K-Na compound K3Na (space group #225)
functional: PW91
density of states within about 0.4 eV of the Fermi level: 0.684 states/eV per atom

Hf5TiN6 (hafnium titanium nitride) (space group #164), Ta-on-Hf substitution (site 2 of 3), 1 of 20 replaced
functional: DFT-PBE
density of states within about 0.4 eV of the Fermi level: 0.331 states/eV per atom

HfTiSi4 (hafnium titanium silicide) (space group #38), Al-on-Si substitution (site 3 of 4), dopant: Al, 25%
functional: DFT-r2SCAN
density of states within about 0.4 eV of the Fermi level: 0.291 states/eV per atom

Nb3MoCN2 (space group #107)
functional: LAK
density of states within about 0.4 eV of the Fermi level: 0.498 states/eV per atom

Cu-Sn compound Cu3Sn (space group #194), Pb-on-Sn substitution, dopant: Pb, 25%
functional: WC
density of states within about 0.4 eV of the Fermi level: 0.283 states/eV per atom

Zr (space group Fm-3m)
functional: DFT (LDA)
density of states within about 0.4 eV of the Fermi level: 1.424 states/eV per atom
Drude plasma energy (mean over directions): 6.920 eV
resistivity times mean free path, ρλ (mean over directions): 5.647 10⁻¹⁶ Ω m²

Ru2RhCoAl4 (space group P4/mmm), Mo substituting for Ru, 12.5% Mo
functional: revPBE
density of states within about 0.4 eV of the Fermi level: 0.485 states/eV per atom
spin polarisation near the Fermi level: -4.05 %
net spin moment of the cell: 2.895 μB
largest spin moment on one atom: 1.278 μB

ZrTiSi4 (zirconium titanium silicide) (space group #38), neutral Ti monovacancy, 30-atom host supercell
functional: r2SCAN+SOC
density of states within about 0.4 eV of the Fermi level: 0.240 states/eV per atom